DFT results

Formula  Space group  Theory  Mean electronic relative permittivity  Long-wavelength refractive index (mean over directions)
Be3CdSe2Te2  Fmm2, No. 42  r²SCAN+D3(BJ)-ATM  6.603  2.570